{"compound": "BaSrZr₂O₆", "space_group": "#123", "system": "under biaxial strain of +2% in the (001) plane", "method": "r2SCAN", "strain-induced change in total energy [meV atom⁻¹]": 12.24, "direction-averaged in-plane stress σip (positive for tension) [GPa]": 6.726}
{"compound": "In3GaSbAs3", "space_group": "Pm", "system": "-2.25% biaxial strain in the (001) plane, other dimensions held", "method": "WC", "strain-induced change in total energy [meV atom⁻¹]": 13.22, "direction-averaged in-plane stress σip (positive for tension) [GPa]": -3.228}
{"compound": "ZrTiSe4", "system": "sheet, +0.5% biaxial strain in its plane", "method": "PBEsol", "strain-induced change in total energy [meV atom⁻¹]": 0.458, "average in-plane stress (tensile positive) [N/m]": 0.410}
{"compound": "ordered Sn₀.₅Ge₀.₁₂₅Si₀.₃₇₅", "space_group": "#25", "system": "under biaxial strain of -2.4% in the (010) plane", "method": "PBEsol", "strain-induced change in total energy [meV atom⁻¹]": 10.96, "direction-averaged in-plane stress σip (positive for tension) [GPa]": -2.725}
{"compound": "SrCaTi2O6", "space_group": "I-42m", "system": "-3% biaxial strain in the (001) plane", "method": "rigid-ion Morse (force field)", "strain-induced change in total energy [meV atom⁻¹]": 17.96, "direction-averaged in-plane stress σip (positive for tension) [GPa]": -8.504}
{"compound": "Al₄P₂AsSb", "space_group": "#25", "system": "under uniaxial strain of +2% in the [010] direction, other dimensions fixed", "method": "GFN1-xTB (tight binding)", "strain-induced change in total energy [meV atom⁻¹]": 3.325, "uniaxial stress (+ tensile, − compressive) [GPa]": 2.357}
{"compound": "cupric oxide", "space_group": "#131", "system": "under biaxial strain of +1.2% in the (001) plane", "method": "SevenNet-l3i5 (machine-learned potential)", "strain-induced change in total energy [meV atom⁻¹]": 1.765, "direction-averaged in-plane stress σip (positive for tension) [GPa]": 2.104}
{"compound": "TiBiFe₂O₆", "space_group": "#146", "system": "uniaxial [0001] strain of -0.8%", "method": "MACE-MPA-0 (machine-learned potential)", "strain-induced change in total energy [meV atom⁻¹]": 0.263, "uniaxial stress (+ tensile, − compressive) [GPa]": -0.836}
{"compound": "ZrTiN₂O", "space_group": "#9", "system": "under biaxial strain of -1% in the (001) plane", "method": "PET-OMAD-S+D3(BJ) (machine-learned potential)", "strain-induced change in total energy [meV atom⁻¹]": 3.202, "direction-averaged in-plane stress σip (positive for tension) [GPa]": -4.600}
{"compound": "LaYAl₂O₆", "space_group": "#123", "system": "under biaxial strain of +3% in the (001) plane", "method": "PW91", "strain-induced change in total energy [meV atom⁻¹]": 20.47, "direction-averaged in-plane stress σip (positive for tension) [GPa]": 10.06}
{"compound": "Ti₂VTa₂C₅", "space_group": "#166", "system": "under biaxial strain of -0.75% in the (0001) plane", "method": "PET-MAD-S 1.6 (machine-learned potential)", "strain-induced change in total energy [meV atom⁻¹]": 1.566, "direction-averaged in-plane stress σip (positive for tension) [GPa]": -3.277}
{"compound": "cadmium chloride", "space_group": "#166", "system": "under biaxial strain of -0.75% in the (0001) plane", "method": "rev-vdW-DF2", "strain-induced change in total energy [meV atom⁻¹]": 0.823, "direction-averaged in-plane stress σip (positive for tension) [GPa]": -0.500}
{"compound": "Tl₂MnCoBr₆", "space_group": "#164", "system": "under biaxial strain of +2.25% in the (0001) plane", "method": "PET-OMat-S (machine-learned potential)", "strain-induced change in total energy [meV atom⁻¹]": 2.613, "direction-averaged in-plane stress σip (positive for tension) [GPa]": 0.553}
{"compound": "Li₂ZnTiH₈", "space_group": "#2", "system": "uniaxial [001] strain of -1.5%", "method": "PBEsol", "strain-induced change in total energy [meV atom⁻¹]": 0.234, "uniaxial stress (+ tensile, − compressive) [GPa]": -0.397}
{"compound": "lonsdaleite (carbon)", "space_group": "#194", "system": "-4.5% biaxial strain in (101̄0), no Poisson relaxation", "method": "RPBE", "strain-induced change in total energy [meV atom⁻¹]": 105.1, "direction-averaged in-plane stress σip (positive for tension) [GPa]": -67.71}
{"compound": "Pb2ZrTiO6", "space_group": "Pmm2", "system": "+4.5% shear strain between [001] and [100]", "method": "PBE", "strain-induced change in total energy [meV atom⁻¹]": 1.469, "τ_shear [GPa]": 1.160}
{"compound": "Au₃Ag₂In₂Sn₂", "space_group": "#44", "system": "under biaxial strain of -1.5% in the (100) plane", "method": "SevenNet-0 (machine-learned potential)", "strain-induced change in total energy [meV atom⁻¹]": 1.079, "direction-averaged in-plane stress σip (positive for tension) [GPa]": -0.507}
{"compound": "Cs₄PbSnSe₆", "space_group": "#8", "system": "under biaxial strain of +2% in the (001) plane", "method": "PET-OMat-S (machine-learned potential)", "strain-induced change in total energy [meV atom⁻¹]": 1.782, "direction-averaged in-plane stress σip (positive for tension) [GPa]": 0.315}
{"compound": "VRh₂Sn", "space_group": "#139", "system": "+1% biaxial strain in (001), no Poisson relaxation", "method": "PET-OMat-S (machine-learned potential)", "strain-induced change in total energy [meV atom⁻¹]": 3.860, "direction-averaged in-plane stress σip (positive for tension) [GPa]": 3.887}
{"compound": "ScAlIn₂N₄", "space_group": "#10", "system": "+2% biaxial strain in (001), no Poisson relaxation", "method": "PBEsol", "strain-induced change in total energy [meV atom⁻¹]": 12.84, "direction-averaged in-plane stress σip (positive for tension) [GPa]": 9.014}
{"compound": "ordered MoSe₀.₅Te₁.₅", "space_group": "#187", "system": "under biaxial strain of +1% in the (0001) plane", "method": "rev-vdW-DF2", "strain-induced change in total energy [meV atom⁻¹]": 2.207, "direction-averaged in-plane stress σip (positive for tension) [GPa]": 1.559}
{"compound": "SnSi3O8", "space_group": "Immm", "system": "-1.5% biaxial strain in the (010) plane", "method": "rigid-ion Morse (force field)", "strain-induced change in total energy [meV atom⁻¹]": 6.775, "direction-averaged in-plane stress σip (positive for tension) [GPa]": -7.987}
{"compound": "Y2CoAgBi2", "space_group": "R3m", "system": "+1% biaxial strain in the (0001) plane", "method": "PBEsol", "strain-induced change in total energy [meV atom⁻¹]": 1.963, "direction-averaged in-plane stress σip (positive for tension) [GPa]": 1.394}
{"compound": "Sr₂InSbN₄", "space_group": "#12", "system": "under biaxial strain of -1.5% in the (001) plane", "method": "PET-OMat-S (machine-learned potential)", "strain-induced change in total energy [meV atom⁻¹]": 4.634, "direction-averaged in-plane stress σip (positive for tension) [GPa]": -3.445}
{"compound": "ScGa₂AlO₆", "space_group": "#146", "system": "under biaxial strain of -3% in the (0001) plane", "method": "CHGNet 0.3.0 (machine-learned potential)", "strain-induced change in total energy [meV atom⁻¹]": 22.59, "direction-averaged in-plane stress σip (positive for tension) [GPa]": -12.24}
{"compound": "TiSnS₄", "space_group": "#74", "system": "uniaxial [010] strain of +1%", "method": "SevenNet-l3i5 (machine-learned potential)", "strain-induced change in total energy [meV atom⁻¹]": 0.335, "uniaxial stress (+ tensile, − compressive) [GPa]": 0.469}
{"compound": "titanium orthosilicate", "space_group": "#65", "system": "under biaxial strain of -1.5% in the (010) plane", "method": "PBEsol", "strain-induced change in total energy [meV atom⁻¹]": 10.81, "direction-averaged in-plane stress σip (positive for tension) [GPa]": -12.52}
{"compound": "Pb3SnS2Se2", "space_group": "Pmmm", "system": "-3% uniaxial strain along [100], other dimensions held", "method": "PET-OMAD-S (machine-learned potential)", "strain-induced change in total energy [meV atom⁻¹]": 6.687, "uniaxial stress (+ tensile, − compressive) [GPa]": -2.763}
{"compound": "Ba₂TiSnO₆", "space_group": "#123", "system": "under biaxial strain of -0.75% in the (001) plane", "method": "LDA", "strain-induced change in total energy [meV atom⁻¹]": 1.716, "direction-averaged in-plane stress σip (positive for tension) [GPa]": -2.839}
{"compound": "orthorhombic antimony trioxide", "space_group": "#56", "system": "under biaxial strain of -0.5% in the (010) plane", "method": "MACE-MPA-0 (machine-learned potential)", "strain-induced change in total energy [meV atom⁻¹]": 0.160, "direction-averaged in-plane stress σip (positive for tension) [GPa]": -0.272}
{"compound": "ordered Ge₀.₂₅Si₀.₇₅O₂", "space_group": "#5", "system": "under biaxial strain of +0.8% in the (001) plane", "method": "PBEsol", "strain-induced change in total energy [meV atom⁻¹]": -0.021, "direction-averaged in-plane stress σip (positive for tension) [GPa]": 0.390}
{"compound": "Li₇TaO₆", "space_group": "#146", "system": "uniaxial [0001] strain of +4.5%", "method": "PET-MAD-S 1.6 (machine-learned potential)", "strain-induced change in total energy [meV atom⁻¹]": 8.307, "uniaxial stress (+ tensile, − compressive) [GPa]": 6.304}